Calculated properties

With r²SCAN+rVV10 on rescaled r²SCAN geometries, we obtain for the point defect H$_\text{i}$ in tantalum diboride [P6/mmm] (most stable site, H next to 2 B and 3 Ta, H taken from H2 gas) (remark: not checked against measurements; the real crystal is probably full of vacancies, unlike this ideal one) a solution energy (without zero-point energy) of 2.65 eV and a solution energy (with zero-point energy from r2SCAN) of 2.73 eV.

With LAK on r²SCAN geometries, we obtain for an O atom (bonded to 1 In, 1 Ga and 2 Zn; 3.63 Å from the defect) at interstitial H (charge +1; as a hydroxyl; nearest metals Ga at 2.3 Å, Zn at 2.5 Å, Zn at 2.5 Å, In at 2.6 Å and Zn at 2.7 Å) in InGaZnO$_4$ with an amorphous structure (remark: such values missed their lab check; a learned potential made the glass) a quadrupole coupling C_Q of ¹⁷O of -2.65 MHz.